Calculated properties

formula  space group  system  functional  ionization potential [eV]
Sn2GeSe3  P3m1  (11-20) surface, 8.2 Å film  HSE06  4.96